Computed values

We ran LAK on In2Ca3O6 (space group I4/mmm) and found that its formation energy is -2.46 eV/atom. We ran DFT (PBEsol) on Ni2CoV2Si4 (space group P3m1) and found that its formation energy is -0.26 eV/atom. We ran DFT (PBEsol) on In2CrSe2S2 (space group Imma) (in the ferromagnetic phase) and found that its formation energy is -0.52 eV/atom. We ran HSE06 hybrid DFT on GaZnTiMg (space group Pmmm) (remark: doubtful: it includes the strain energy of another functional's geometry) and found that its formation energy is -0.26 eV/atom. In experiments on SnS (Pnma), the formation enthalpy is -100 kJ/mol (298 K). When rock-salt SnS (space group Fm-3m) is calculated with RPA@r²SCAN (remark: doubtful: it includes the strain energy of another functional's geometry), the formation energy is -0.48 eV/atom. When Mn6LuSe8 (space group Fm-3m) is calculated with BLYP (remark: not the ground state; doubtful: it includes the strain energy of another functional's geometry), the formation energy is -0.44 eV/atom. We ran DFT (PBEsol) on InMo3C2 (space group P6_3/mmc) and found that its formation energy is -0.03 eV/atom. When TlSe-type In0.5Ga0.5Se (initially I4/mcm) is calculated with HSE06 hybrid DFT (remark: doubtful: it includes the strain energy of another functional's geometry), the formation energy is -0.57 eV/atom.